HgMn3Se3Te (P3m1), spins ferromagnetic | HSE06 | magnetic moment 1.88 μB per atom
N-Nb2O5, -3.6% equibiaxial strain in (001) | PBEsol (remark: doubtful: the cell isn't fully relaxed) | average electron effective mass 0.80 mₑ; vs lab value: Nb2O5 (α): electron mass 4 m_e (oxygen-deficient, n-type, Seebeck effect)
Co4RuNi (#187) | r2SCAN | magnetic moment 1.28 μB per atom
W2TiVO8 (#65) | PBEsol (remark: not the ground state) | electronic DOS in a window of about ±0.4 eV centered on the Fermi energy 0.395 states/eV per atom | spin polarisation of the electronic states near the Fermi level 15.93 % | maximum site-projected spin moment 1.210 Bohr magnetons